According to HSE06 under pressure (with r²SCAN+rVV10's cells and pressures), rhombohedral Tl6SnI10 [R3] has a change in the lowest direct HSE06 energy gap per unit volumetric strain of 1.77 eV.